r²SCAN run on Ga4H4Li3Rb (Pm, #6) finished: density = 2.943 g/cm³, lattice parameter a = 6.959 Å, b lattice parameter = 4.334 Å, c = 7.353 Å, conventional unit-cell parameter β = 98.09 degrees, average Li-site bond length (first coordination sphere) = 2.694 Å
r²SCAN run on Cd7Se6Te (R3m, #160) finished: volume = 29.8 Å3/atom